Calculated properties

Compound  Space group  lab value  Functional  Formation energy [eV per atom]
FeRb3O3  C2/m, no. 12  -  r²SCAN+U  -1.59
KNdTe4  P4/nbm  -  r²SCAN+rVV10  -1.14
rock-salt NpAs  -  -  r²SCAN  -1.40
gamma-MnO2  C2/m, no. 12  MnO2 (β, P42/mnm): formation enthalpy -520 kJ/mol (298.15 K)  r²SCAN+U  -1.83
Cr3Ba2As2O2  I4/mmm, no. 139  -  r²SCAN  -1.51
AgNO2  Imm2, no. 44  formation enthalpy -10.77 kcal/mol (298 K)  r²SCAN+rVV10  -0.18
Os2YSi2  I4/mmm, no. 139  -  r²SCAN  -0.79
MgCa2As2  Cmc21, no. 36  -  r²SCAN+rVV10  -1.27
VTaCa2O6  P21/c, no. 14  -  r²SCAN+U  -3.24
Rh7La2  P63/mmc, no. 194  -  r²SCAN  -0.48
ordered Ba0.8Sr0.2S  Immm, no. 71  -  r²SCAN+rVV10  -2.44
ScFeBa2O6  Fm-3m, no. 225  -  r²SCAN+U  -2.71
VTaBa2O6  I4/mmm, no. 139  -  r²SCAN+U  -3.23
Mo3WTe2Se2S4  P3m1, no. 156  -  r²SCAN+rVV10  -0.69
BaRhF6  R-3  -  r²SCAN  -2.76
Mg3MnTe4  P-4m2  -  r²SCAN+rVV10  -0.90